We ran rev-vdW-DF2 on HCHO adsorbed on Ru(0001) precovered with hexafluoroacetylacetonate at 1.3 per nm² (1.59 nm² cell, hfac: hexafluoroacetylacetonate) and found that its adsorbate net charge from Bader charge analysis is -0.55 e, its ΔWF on adsorption is -0.11 eV and its harmonic ν_max of the adsorbate is 2997 1/cm.